[r2SCAN] intermetallic TiNbCo10 [#12] (remark: doubtful): Ti–neighbour distance averaged over the 12 closest atoms = 2.577 angstrom, Nb–neighbour distance averaged over the 12 closest atoms = 2.587 angstrom